Calculated properties

DD-r2SCAN gives a manganese–vacancy defect pair (Mn_Ga–Vac_Ga) in gallium nitride (GaN) (net spin 5 μB at charge 0 and 4 μB at charge -1) (remark: the spin is unsure; the carrier changes its orbital on the way; such barriers missed their lab check, and real ones can be far lower) a Marcus barrier for electron capture in charge state 0 of 0.78 eV and a Marcus hole-capture barrier, q = -1 of 0.51 eV.
r²SCAN gives interstitial titanium (Ti_i) in 4H-SiC (P63mc) (net spin 2 μB at charge +2 and 3 μB at charge +1) (remark: such barriers missed their lab check, and real ones can be far lower) a Marcus barrier for electron capture in charge state +2 of 0.47 eV and a Marcus hole-capture barrier, q = +1 of 1.02 eV.
r²SCAN predicts that a selenium–selenium defect pair (Se_Si–Se_Si) in Si (net spin 0 μB at charge +2 and 1 μB at charge +1) (remark: such barriers missed their lab check, and real ones can be far lower) has a Marcus barrier for electron capture in charge state +2 of 1.37 eV, a classical hole-capture energy barrier from the crossing of the configuration-coordinate curves, initial charge +1 of 1.54 eV and a Marcus hole-capture barrier, q = +1 of 1.73 eV.
HSE gives interstitial C in beta-Si3N4 (P63/m) (net spin 2 μB at charge 0 and 1 μB at charge -1) (remark: other motions may carry the capture; such barriers missed their lab check, and real ones can be far lower) a Marcus barrier for electron capture in charge state 0 of 0.64 eV.
HSE gives a vacancy–hydrogen defect pair (Vac_Ge–H_i) in Ge (net spin 1 μB at charge 0 and 0 μB at charge -1) (remark: the spin is unsure; other motions may carry the capture; such barriers missed their lab check, and real ones can be far lower) a Marcus barrier for electron capture in charge state 0 of 0.53 eV.
HISS predicts that an osmium-on-hafnium substitution (Os_Hf) in m-HfO2 (net spin 2 μB at charge +2 and 3 μB at charge +1) (remark: a lower electronic state was found; the carrier changes its orbital on the way; such barriers missed their lab check, and real ones can be far lower) has a Marcus barrier for electron capture in charge state +2 of 1.63 eV.
HSE predicts that Ag on Ga's site in β-Ga2O3 (C2/m) (on the Ga site with 6 O neighbours at a mean 2.00 Å, net spin 2 μB at charge 0 and 1 μB at charge -1) (remark: such barriers missed their lab check, and real ones can be far lower) has a Marcus barrier for electron capture in charge state 0 of 0.21 eV.
HISS gives a tin–hydrogen defect pair (Sn_Ga–H_i) in indium gallium zinc oxide (InGaZnO4) (P2/m) (with its cations ordered, net spin 1 μB at charge +1 and 0 μB at charge 0, in a metastable form at charge 0) (remark: one charge is never the lowest (negative U); the pair isn't bound at some charges; one vibration describes it poorly; from an extrapolated curve; such barriers missed their lab check, and real ones can be far lower) a Marcus barrier for electron capture in charge state +1 of 0.05 eV and a Marcus hole-capture barrier, q = 0 of 0.49 eV.
HISS predicts that a ruthenium-on-aluminum substitution (Ru_Al) in sapphire (Al2O3) (net spin 2 μB at charge +1 and 1 μB at charge 0) (remark: such barriers missed their lab check, and real ones can be far lower) has a Marcus hole-capture barrier, q = 0 of 0.95 eV.
r²SCAN predicts that a cadmium-on-silicon substitution (Cd_Si) in quartz (SiO2) (P3221) (net spin 1 μB at charge -1 and 0 μB at charge -2) (remark: such barriers missed their lab check, and real ones can be far lower) has a Marcus hole-capture barrier, q = -2 of 1.35 eV.
HSE predicts that a manganese-on-hafnium substitution (Mn_Hf) in ordered Hf0.5Zr0.5O2 (Pc) (net spin 4 μB at charge -1 and 5 μB at charge -2) (remark: the host also self-traps holes; such barriers missed their lab check, and real ones can be far lower) has a Marcus hole-capture barrier, q = -2 of 0.27 eV.